## Pd₅Pt₄Ga₄ in I4/m, tetragonal
r2SCAN meta-GGA results
bulk modulus: 175 GPa

## Sc₂Pd₃ in Cmcm, orthorhombic
r2SCAN meta-GGA results
states at the Fermi level: 0.52 per eV per atom